Compound & Space group & Case & experiment & Functional & Remark & Result \\
\hline
ScZrRuFe & F$\bar{4}$3m & -2.25% isotropic strain within the (001) plane & - & PET-OMat-S (machine-learned potential) & - & E(ε) − E(0) 15.04 meV atom⁻¹; average of the two in-plane principal stresses (tension taken as positive) -6.741 GPa \\
NaYAs$_2$O$_7$ & C2 & -2% uniaxial deformation along [100] & - & PBEsol & without LO-TO splitting & highest-frequency Γ mode without LO–TO splitting 882 1/cm \\
rhombohedral Sn4TeSeS6 & R3m & - & - & PET-OMAD-S (machine-learned potential) & - & compression modulus 37 GPa \\
Ga$_2$TeS & R3m & - & - & PBEsol & - & unit cell dimension a 3.816 Å; unit-cell parameter c 20.17 Å; mass density 5.858 g/cm3; avg. NN distance r$_{NN}$ 2.692 Å \\
FrRbTiCl$_6$ & F$\bar{4}$3m & at the lattice parameters of FrCsTiCl$_6$ & - & r2SCAN & - & avg. NN distance r$_{NN}$ 2.655 Å; average of the 12 shortest interatomic distances from the Rb site 3.697 Å \\
LuTiNO2 & I212121 & on the lattice of LaTiNO2 & - & r2SCAN+D3(BJ) & - & lowest zone-center optical phonon frequency (negative if imaginary) -109.3 1/cm; ε$_∞$ (isotropic average) 7.223; orientationally averaged refractive index in the long-wavelength limit 2.688 \\
orthorhombic MoWTi2Si4 & Pmm2 & - & - & HISS & - & theoretical band gap E$_g$ 0.00 eV \\
Zn$_4$Se$_3$Te & Cm & - & - & DD-PBE0 & - & theoretical band gap E$_g$ 1.76 eV \\
NaGaSeTe & I2$_1$2$_1$2$_1$ & - & - & PBEsol & - & compression modulus 24 GPa \\
MgS & R3m & - & - & r2SCAN & - & theoretical lowest direct band-gap energy E$_{dir}$ 4.144 eV \\
Co4Ni & Immm & - & - & GAM & - & atomic volume 11.1 Å³/atom \\
In$_2$Al$_2$PSb$_2$As & Pmm2 & - & - & PBEsol & doubtful: the gap is so narrow that the bands may be inverted & direction-averaged hole mass m$_h$ (harmonic mean) 0.082 m_0 \\
Ag$_5$F$_4$Br & I4/m & - & - & LDA & - & E$_f$ -0.87 eV per atom \\
ReNbB2 & Amm2 & - & - & PBEsol & - & lowest zone-center optical phonon frequency (negative if imaginary) 184.1 1/cm \\
CsNaZn$_2$P$_2$ & P$\bar{3}$m1 & - & - & HSE06 & - & theoretical band gap E$_g$ 1.34 eV \\
PdNO$_2$F$_6$ & Cmmm & 1.5 GPa & - & rVV10 & - & lowest zone-center optical phonon frequency (negative if imaginary) -33.04 1/cm \\
Sr$_2$SnPbSi & Pm & -2.4% isotropic strain within the (010) plane & - & PBEsol & - & density of states within about 0.2 eV of the Fermi energy 0.350 states/eV per atom; E(ε) − E(0) 10.38 meV atom⁻¹; average of the two in-plane principal stresses (tension taken as positive) -2.461 GPa \\
ZnSbAs & P3m1 & - & - & r2SCAN & - & mass density 6.721 g/cm3; avg. NN distance r$_{NN}$ 2.708 Å; unit cell dimension a 3.875 Å; unit-cell parameter c 4.979 Å; average of the 6 shortest interatomic distances from the Zn site 2.764 Å \\
CaPb2SnTe4 & P2/m & - & - & HSE06 & - & theoretical band gap E$_g$ 0.89 eV \\
AgLaCu & P4/nmm & - & - & r2SCAN & doubtful & ρλ along the c-axis 22.15 10⁻¹⁶ Ω m² \\
Pb$_2$TiSe$_2$S$_2$ & Fmm2 & at the lattice parameters of Cd$_2$TiSe$_2$S$_2$ & - & HSE06 & - & theoretical band gap E$_g$ 0.00 eV \\
Mg$_3$Mn$_2$HgS$_6$ & P3m1 & - & - & B3PW91 & not the ground state & atomic volume 23.3 Å³/atom \\
IrPt$_2$Al$_2$ & C2/m & - & - & rev-vdW-DF2 & - & density of states within about 0.4 eV of the Fermi energy 0.243 states/eV per atom \\
La$_2$GaFeO$_6$ & R$\bar{3}$ & - & - & PBEsol & not the ground state; without LO-TO splitting & highest-frequency Γ mode without LO–TO splitting 676 1/cm \\
BaTiIrIn & F$\bar{4}$3m & - & - & r2SCAN & - & lowest zone-center optical phonon frequency (negative if imaginary) 72.90 1/cm \\
CdInSbSe & R3m & - & - & HISS & - & theoretical lowest direct band-gap energy E$_{dir}$ 0.686 eV \\
orthorhombic WSnO$_4$ & - & +2.25% isotropic strain within the (100) plane & unstrained WSnO4 (α, orthorhombic, Pnna): band gap 1.7 eV & HSE06 & doubtful: two programs disagree under PBEsol & theoretical band gap E$_g$ 2.53 eV \\
BaLaCoS$_4$ & I4mm & - & - & PBEsol & - & second-order elastic constant C$_{33}$ 88.74 GPa; second-order elastic constant C$_{44}$ 23.48 GPa; ν$_H$ 0.313; aggregate compressional wave velocity V$_P$ 4.514 km s⁻¹; v$_t$ (polycrystal) 2.353 km s⁻¹; Θ$_D$ (elastic) 281.4 K \\
wurtzite BeSe & - & +1.5% isotropic strain within the (11$\bar{2}$0) plane & - & r2SCAN & - & E(ε) − E(0) 4.268 meV atom⁻¹; average of the two in-plane principal stresses (tension taken as positive) 2.660 GPa \\
In$_3$Te$_4$ & R$\bar{3}$m & under biaxial strain of +1% in the (0001) plane, other dimensions fixed & - & rVV10 & - & density of states within about 0.2 eV of the Fermi energy 0.283 states/eV per atom; E(ε) − E(0) 1.819 meV atom⁻¹; average of the two in-plane principal stresses (tension taken as positive) 0.872 GPa \\
LaAgSb$_2$ & P4/nmm & - & - & PET-MAD-S 1.6 (machine-learned potential) & - & atomic volume 26.7 Å³/atom \\
Ca$_2$PdPtGa$_4$Sn$_2$ & Amm2 & - & - & HSE06 & - & v$_t$ (polycrystal) 1.971 km s⁻¹; Θ$_D$ (elastic) 237.5 K \\